With HSE06 hybrid DFT, we obtain for CoNi3Al2 (P2/m) (remark: doubtful) a formation energy of -0.53 eV per atom.